Calculated properties

At the r2SCAN+rVV10 level, a (01-18)-oriented surface of HgCdSeS in R3m (terminated by HgCdSeS over HgCdSeS, from the bulk band edges) shows a CBM depth below vacuum of 5.4 eV.
At the HSE level, a (110)-oriented surface of gadolinium nickel oxide Gd2NiO4 in I4/mmm (terminated by a half-occupied layer of O over Gd2NiO2, from the bulk band edges) shows a CBM depth below vacuum of 2.9 eV.
According to r²SCAN, the (111) surface of BaSr5O6 in C2/m (ending in Sr2O2 over BaSrO2, from the bulk band edges) has a CBM depth below vacuum of 0.3 eV.
According to r2SCAN+rVV10, a (111)-oriented surface of C12H8Hg2I4N6 in P-1 (terminated by I (out of C2N2I) over I, from the bulk band edges) has a CBM depth below vacuum of 5.7 eV.
According to HSE, the (010) surface of C26H28CdN4O8 in P-1 (ending in H over half a plane of H, CH, C2ON, CH (out of CH2), H (out of CH2), C, C, C, C, H, half a plane of H, CN and H, from the bulk band edges) has a CBM depth below vacuum of 1.3 eV.
At the HSE level, a (010)-oriented surface of Ca3SiO in Pnma (terminated by a half-occupied layer of Ca over CaSi, from the bulk band edges) (remark: The ionisation energy lies outside the usual range, so it may be wrong) shows a CBM depth below vacuum of 1.4 eV.
According to r2SCAN+U, a (11-20)-oriented surface of scandium molybdenum oxide Sc3MoO6 in R-3 (terminated by O over Sc, from the bulk band edges) has a CBM depth below vacuum of 1.8 eV.
At the HSE level, the (11-20) surface of Sc7BCl12 in R3 (ending in Cl over Cl and Cl, from the bulk band edges) shows a CBM depth below vacuum of 3.5 eV.
According to r2SCAN+rVV10, a (110)-oriented surface of lanthanum magnesium telluride La2MgTe4 in I-42d (terminated by a half-occupied layer of Mg over LaTe, from the bulk band edges) has a CBM depth below vacuum of 3.3 eV.
At the r²SCAN level, the (40-3) surface of La2AgP2O in C2/m (ending in P over O, from the bulk band edges) shows a CBM depth below vacuum of 3.4 eV.
At the r2SCAN+rVV10 level, a (001)-oriented surface of thallium bismuth chloride Tl3BiCl6 in P4_2/m (terminated by 2 Cl over Tl3BiCl2, from the bulk band edges) shows a CBM depth below vacuum of 3.9 eV.
At the r²SCAN level, a (001)-oriented surface of potassium copper aluminum fluoride KCuAlF6 in Pnma (terminated by K over 3 F, from the bulk band edges) shows a CBM depth below vacuum of 4.6 eV.
At the r2SCAN+rVV10 level, a (103)-oriented surface of AgCuCdSiTe4 in I-4 (terminated by Te over Si, from the bulk band edges) shows a CBM depth below vacuum of 4.3 eV.
At the r2SCAN+U level, a (10-1)-oriented surface of Cs2CrH4F10 in P2_1/c (terminated by F over F and H, from the bulk band edges) shows a CBM depth below vacuum of 6.8 eV.
At the r2SCAN+rVV10 level, a (310)-oriented surface of Ca3PI3 in I4_132 (terminated by a half-occupied layer of Ca2P2I2 over Ca, from the bulk band edges) shows a CBM depth below vacuum of 2.7 eV.
According to r2SCAN+rVV10, a (210)-oriented surface of magnesium cadmium telluride MgCd7Te8 in F-43m (terminated by a half-occupied layer of Te over 4 Cd, from the bulk band edges) has a CBM depth below vacuum of 4.7 eV.
At the HSE level, the (100) surface of CdZn4Se5 in I-4m2 (ending in CdZn4Se5 over CdZn4Se5, from the bulk band edges) shows a CBM depth below vacuum of 4.1 eV.
According to r2SCAN+U, the (001) surface of monoclinic FeNbO4 in P2/c (ending in 2 O over FeNb, from the bulk band edges) has a CBM depth below vacuum of 4.7 eV.
According to r²SCAN, the (001) surface of Bi2MnS4 in C2/m (ending in S over Bi, from the bulk band edges) has a CBM depth below vacuum of 3.5 eV.
According to r²SCAN, the (20-1) surface of Mg2VN3 in C2/c (ending in Mg2VN3 over Mg2VN3, from the bulk band edges) has a CBM depth below vacuum of 3.8 eV.
At the HSE level, a (010)-oriented surface of SrCaYBiO6 in P-1 (terminated by O over O and SrO, from the bulk band edges) shows a CBM depth below vacuum of 3.5 eV.
At the HSE level, the (010) surface of Ca2HfO4 in Pbam (ending in O over Ca, from the bulk band edges) shows a CBM depth below vacuum of 0.2 eV.
At the r²SCAN level, a (110)-oriented surface of gallium aluminum nitride GaAlN2 in Pmc2_1 (terminated by GaAlN2 over GaAlN2, from the bulk band edges) shows a CBM depth below vacuum of 2.6 eV.
At the r2SCAN+rVV10 level, a (010)-oriented surface of strontium cadmium arsenide Sr2CdAs2 in Cmc2_1 (terminated by Sr over As and Cd, from the bulk band edges) shows a CBM depth below vacuum of 2.3 eV.